Computed values

crystal	system	theory	remark	shift of the vacuum level by the adsorbate (relative to the adsorbate-free surface) [eV]
hydroxylated w-ZnO(0001) with a bridging OH coverage of 5.6 nm⁻²	intact adsorbed SiHCl3, adsorption density 0.92 nm⁻²	r2SCAN on r2SCAN+rVV10 geometries	the slab has an unscreened polarization field; at best metastable, as a reacted form is lower; a bond of the surface opens	1.67
amorphous SiO₂ with 4.1 F atoms/nm²	intact adsorbed AlCl3, adsorption density 0.69 nm⁻²	r2SCAN on r2SCAN+rVV10 geometries	one small patch, and a learned potential made the glass; the surface is metastable, as it has a lower form	0.76
OH-terminated amorphous InGaZnO₄ (6.9 OH nm⁻²)	adsorbed product of the step O-H* + Ta(NtBu)(NEt2)3 → O-Ta(NtBu)(NEt2)2* + HNEt2, adsorption density 0.86 nm⁻²	r2SCAN on r2SCAN+rVV10 geometries	one small patch, and a learned potential made the glass; the surface is metastable, as it has a lower form; the product may have lower forms	-0.14
bare AlN(10-10)	intact adsorbed hexafluoroacetylacetone (enol), coverage 1.08 per nm²	r2SCAN on r2SCAN+rVV10 geometries	at best metastable, as a reacted form is lower	-0.01
adsorbate-free Y₂O₃(111) in the bixbyite structure	reacted acetylacetone (enol) (split into C5H7O2 (on Y) and H (on O)), adsorption density 0.52 nm⁻²	r2SCAN on r2SCAN+rVV10 geometries	other products may be lower	-0.48
clean 4H-SiC(11-20) surface	reacted acetic acid (split into C2H3O2 (on C and Si) and H (on C)), adsorption density 0.93 nm⁻²	r2SCAN on r2SCAN+rVV10 geometries	other products may be lower	-0.21
bare (001) surface of monoclinic HfO₂	reacted iPrOH (split into C3H7O (on Hf) and H (on O)), adsorption density 0.95 nm⁻²	r2SCAN on r2SCAN+rVV10 geometries	the surface is metastable, as it has a lower form; other products may be lower	-0.37
bare Ge(100) in the p(2×2) buckled-dimer reconstruction	adsorbed product of the step H2O → OH* + H* (H2O dissociates at a bond to H), adsorption density 0.78 nm⁻²	r2SCAN on r2SCAN+rVV10 geometries	the product may have lower forms	-0.03
amorphous Si₂N₂O (NH₂: 1.7 nm⁻², OH: 3.4 nm⁻², NH: 3.4 nm⁻²)	intact adsorbed HfI4, adsorption density 0.85 nm⁻²	r2SCAN on r2SCAN+rVV10 geometries	one small patch, and a learned potential made the glass; the surface is metastable, as it has a lower form; a bond of the surface opens	1.86
(001)-oriented anatase TiO₂ after surface hydroxylation (4.7 × 10¹⁴ terminal OH groups/cm²)	adsorbed product of the step O-H* + SiCl4 → O-SiCl3* + HCl, adsorption density 0.78 nm⁻²	r2SCAN on r2SCAN+rVV10 geometries	the real surface's full reconstruction is left out; the product may have lower forms	0.15
hydroxylated m-ZrO₂(-111) at a bridging OH coverage of 4.5 nm⁻²	intact adsorbed Sn(NMe2)4, adsorption density 0.75 nm⁻²	r2SCAN on r2SCAN+rVV10 geometries	a bond of the surface opens	-0.05
pristine InP (110) facet	intact adsorbed HfCp(NMe2)3, adsorption density 0.68 nm⁻²	r2SCAN on r2SCAN+rVV10 geometries	-	-1.14
amorphous Ta2O5 with 4.7 OH per nm²	intact adsorbed EtOH, coverage 0.79 per nm²	r2SCAN on r2SCAN+rVV10 geometries	one small patch, and a learned potential made the glass; the surface is metastable, as it has a lower form	-0.10
Si₀.₅Ge₀.₅(100) with Si–OH and Ge–H on every dimer, alternating sides along the dimer row	reacted C2H4 (inserted into a surface Ge-Si bond), adsorption density 0.82 nm⁻²	r2SCAN on r2SCAN+rVV10 geometries	one random arrangement of the alloy; other products may be lower	0.08
hydroxylated bixbyite In2O3(111), with 3.4 bridging OH per nm²	reacted HF (split into F (on In) and H (on O)), coverage 0.56 per nm²	r2SCAN on r2SCAN+rVV10 geometries	other products may be lower	0.33
Si(100)-(2×1), with one OH and one H on each dimer, and every OH on the same side of the row	reacted Mo(NtBu)2(NMe2)2 (turned into C12H31MoN4 (with H from the slab, on O)), coverage 0.42 per nm²	r2SCAN on r2SCAN+rVV10 geometries	the surface is metastable, as it has a lower form; other products may be lower	-0.44
GaN(10-10), with one OH on each top Ga and one H on each top N	reacted Hf(NMe2)4 (split into C6H18HfN3 (on O) and C2H7N (with H from the slab, with no bond to the surface)), coverage 1.01 per nm²	r2SCAN on r2SCAN+rVV10 geometries	other products may be lower	-0.04
clean (010) surface of β-Ga₂O₃	intact adsorbed EtSH, adsorption density 0.73 nm⁻²	r2SCAN on r2SCAN+rVV10 geometries	the surface is metastable, as it has a lower form; at best metastable, as a reacted form is lower	-0.80
hydroxylated α-Al2O3(0001), with 15.3 bridging OH per nm²	intact adsorbed SiMe3(NMe2), coverage 0.73 per nm²	r2SCAN on r2SCAN+rVV10 geometries	-	-0.12
bare rutile SnO2(110)	reacted acetic acid (split into C2H3O2 (on Sn) and H (on O)), coverage 0.78 per nm²	r2SCAN on r2SCAN+rVV10 geometries	other products may be lower	-0.94
bare hexagonal La₂O₃(0001) surface	intact adsorbed pyridine, adsorption density 0.83 nm⁻²	r2SCAN on r2SCAN+rVV10 geometries	-	-0.46
clean (10-10) surface of β-Si₃N₄	intact adsorbed MeOH, adsorption density 0.76 nm⁻²	r2SCAN on r2SCAN+rVV10 geometries	-	-1.35
pristine GaAs (110) facet	reacted NF3 (split into FN (on As and Ga) and 2 × F (on Ga)), adsorption density 0.74 nm⁻²	r2SCAN on r2SCAN+rVV10 geometries	other products may be lower	0.65